rev-vdW-DF2 run on splitting of Co(CO)3(NO)* into Co(CO)2(NO)* and CO* on the silicon-terminated (111) face of CoSi2 already carrying 8.1 adsorbed hydrogen atoms per square nanometer, slab cell with a surface area of 1.12 nm² (remark: this method missed its lab check on clean surfaces' barriers; counts from the reactant's rearranged layer; the top may be too high, as its layer is in a higher form than the reactant's; the clean surface's value is doubtful) finished: transition-state destabilization relative to the clean surface, both energies referenced to the gas (positive = less stable) = 0.01 eV
LAK ΔSCF on r²SCAN geometries run on amorphous 1:1:2 indium-gallium-zinc oxide, Ga atom (neighbours O at 1.82, 1.82, 1.86 and 1.88 Å; nearest metal In at 2.95 Å), pristine, quenched model 7 (remark: not checked against measurements; a learned potential made the glass) finished: Ga 2p binding energy relative to the average for gallium in the defect-free film = -0.14 eV
ωB97M-V/SMD//B3LYP-D4 run on first intermediate along the aqueous HF2⁻-mediated breaking of the Si-Si bond in SiF3-Si(OH)3 (model cluster for silicon), 3 further explicit waters, etchant at 1 mol/L, associative path; at this point: adduct finished: Wiberg index of the scissile Si–Si bond to the leaving group = 0.81, central Si atomic charge (IAO) = 1.59 e, partial charge on the leaving silicon from intrinsic atomic orbital analysis = 1.44 e
G0W0@ωB97X-D3(BJ)//ωB97X-D3(BJ) run on gaseous SiPhCl3, name: trichloro(phenyl)silane finished: binding energy of occupied level 7 counted down from the HOMO, degenerate levels counted once = 12.8 eV, binding energy of occupied level 8 counted down from the HOMO, degenerate levels counted once = 13.1 eV, binding energy of occupied level 9 counted down from the HOMO, degenerate levels counted once = 13.1 eV, binding energy of occupied level 10 counted down from the HOMO, degenerate levels counted once = 14.5 eV, binding energy of occupied level 11 counted down from the HOMO, degenerate levels counted once = 14.6 eV, binding energy of occupied level 12 counted down from the HOMO, degenerate levels counted once = 14.9 eV
r²SCAN+rVV10 run on unsupported (010) nanosheet comprising 6 cationic layers of orthorhombic Pca21-ZrO2, c-axis polarization, 1 HF added to each side of the slab, in-plane cell area 27 Å² (remark: not checked against measurements; the bare film is only metastable; sensitive to the arrangement of H) finished: ionisation energy minus that of the adsorbate-free film (taken from the bulk valence band edge, mean of both sides) = 0.55 eV
r²SCAN+rVV10 run on single Cr adatom on one-layer MoTe2 (remark: this method missed its lab check on barriers; the program warned about an electronic state) finished: minimum activation energy for surface diffusion by hopping = 0.230 eV
r²SCAN+rVV10 run on SiHCl3 adsorbed on H-terminated Si(110), with one H on each top Si atom, associative (non-dissociative) adsorption at 0.80 nm⁻² (remark: not checked against measurements) finished: ΔE_ads (negative means binding) = -0.28 eV
r2SCAN run on monoclinic HfO2 [P2_1/c, No. 14], As_i center, defect charge of +3 finished: As–O distance (4th nearest O atom) = 2.45 Å, k_stretch(As–O) for the 4th nearest O = -0.6 eV/Å², nearest-neighbor As–Hf distance = 2.48 Å, As–Hf stretching force constant for the nearest Hf atom = 16.9 eV/Å²
r²SCAN-D4/SMD//B3LYP-D4 run on HF2⁻ cleavage of the Si–H bond of SiH2(NH2)–H in water, a hydrogen-rich nitride or polysilazane cluster model, 3 additional explicit H₂O, etchant at 1 mol L⁻¹, associative reaction path (remark: this method missed its lab check) finished: free energy of the pre-reaction complex with respect to the isolated reactants at 25 °C = 22.4 kJ/mol, G_rel of the 1st TS (forming Si–F bond, 25 °C, zero at separated reactants) = 34.2 kJ/mol, G(first intermediate, adduct) − G(separated reactants) at 25 °C = -32.4 kJ/mol, Gibbs energy of the Si–F bond-forming transition state (TS2) at 25 °C measured from the reactants at infinite separation = 1.7 kJ/mol, relative Gibbs energy of the adduct INT2 (25 °C, separated reactants as zero) = -19.9 kJ/mol, Gibbs energy ΔG of the Si–H bond-breaking transition state TS3 at 25 °C referenced to infinitely separated reactants = 24.6 kJ/mol
r²SCAN+rVV10 run on amorphous SiO2 with a surface OH concentration of 4.1 per nm², reaction O-H* + O-Mn(C5H5)* → (O)2Mn* + CpH (later ligand exchange; following O-H* + MnCp2 → O-Mn(C5H5)* + CpH; the grafted Mn is bonded to one O and one OH of the surface), in-plane supercell area 1.45 nm² (remark: this method missed its lab check on barriers; one patch of a glass that a learned potential made) finished: ΔE‡ = 0.60 eV, barrier for the back reaction of the adsorbed products = 0.56 eV, overall reaction barrier, maximum energy rise from any state to a subsequent state, including product desorption = 1.29 eV
LDA run on Ta/N co-doped SrZrO3 perovskite (1 Ta replacing Zr and 1 N replacing O per 8 f.u.), lowest-energy configuration found, zero stress, space group P1, pseudocubic axes with a ≤ b ≤ c (remark: not checked against measurements) finished: a-axis length = 4.030 Å, b lattice parameter = 4.041 Å, cell parameter along the c axis = 4.071 Å, volume per formula unit = 66.30 Å3, average cation–anion–cation bond angle between linked octahedra = 155.2 degrees, largest departure of a unit-cell angle from 90° = 0.5 degrees
PBE0-D3(BJ) on r²SCAN+rVV10 geometries run on Si40O40N18C10H14 model of amorphous SiOCN with 11 at.% hydrogen, reaction Si-O + CH3OH → Si-OCH3 + H-O of one molecule with one Si-O bond, one bond selected for low ETS, r = 1.63 Å, CN(attacked Si) = 4 O, CN(leaving O) = 2 Si, θ(Si–O–Si) = 144° (remark: barely checked against measurements; the glass is a bond-switching model; probably about 0.2 eV too low, to judge by coupled cluster on molecules) finished: E(TS) − E(free molecule) − E(empty glass) = 0.14 eV, reaction barrier measured from the molecule's most stable state beside the bond = 0.94 eV